- LaNiPtZn (R3m, no. 160): r²SCAN La 5d PDOS at EF (states/eV/La atom) 0.52, La 4f PDOS at EF (states/eV/La atom) 0.063, Ni 3d PDOS at EF (states/eV/Ni atom) 0.47, Pt 5d PDOS at EF (states/eV/Pt atom) 0.18, Zn 3d PDOS at EF (states/eV/Zn atom) 0.015
- Mg3Bi (Pm-3m): r²SCAN per-atom electron population of the occupied Bi(6s) states 1.9, EF-referenced center of mass of the occupied Bi 6s partial DOS -11.68 eV, per-atom electron population of the occupied Bi(6p) states 4.6, EF-referenced center of mass of the occupied Bi 6p partial DOS -3.50 eV
- C8H16CuN4O2 (P-1): HSE max. abs. magnetic moment per Cu atom (within atomic spheres) 0.69 μ_B
- ScPd₂Au (Pmmn, no. 59): r²SCAN average atomic basin volume of scandium from Bader analysis 10.1 Å^3, average atomic basin volume of palladium from Bader analysis 17.9 Å^3, average atomic basin volume of gold from Bader analysis 20.2 Å^3